- amorphous Si3N4 film surface with NH2 and NH site densities of 4.3 and 4.3 nm⁻², respectively, hydridodimethylaluminium adsorbed, 1.16 nm² cell: transition-state theory on ωB97M-V//r2SCAN+rVV10 (remark: not checked against measurements; one patch of a glass that a learned potential made; the slab has a lower form) E_a(molecular desorption, 250 °C) in the Arrhenius rate law 1.76 eV, base-10 logarithm of the rate constant for desorption of the intact molecule in s⁻¹ at 150 °C -2.1, base-10 logarithm of the rate constant for desorption of the intact molecule in s⁻¹ at 250 °C 1.9, base-10 logarithm of the rate constant for desorption of the intact molecule in s⁻¹ at 350 °C 4.6, base-10 logarithm of the rate constant for desorption of the intact molecule in s⁻¹ at 450 °C 6.5
- Σ29 (423)[11-2] symmetric tilt grain boundary in CsCl-type IrAl: DFT-PBEsol (remark: not checked against measurements) grain boundary energy 1.499 J/m^2
- tetragonal (P42/nmc) ZrO2 with Ti on 6.25% of the cation sites, clamped to the polar phase's (001) plane at -1% biaxial strain, in its own lowest orientation, one quasi-random Zr30Ti2O64 cell: HSE06 on r2SCAN+rVV10 geometries (remark: not checked against measurements) shift of the highest occupied level from its position in the polar Pca2_1 film, using anion alignment -0.15 eV, ΔE_CBM vs polar Pca21 film (anion alignment) 0.29 eV
- gas-phase dissociative ionization e⁻ + AlMe2(CH2Ph) → AlMe(CH2Ph)⁺ (rearranged) + CH3 + 2 e⁻: PBE0-D3(BJ)//ωB97X-D3(BJ) (remark: not checked against measurements) 0 K thermochemical threshold energy 9.16 eV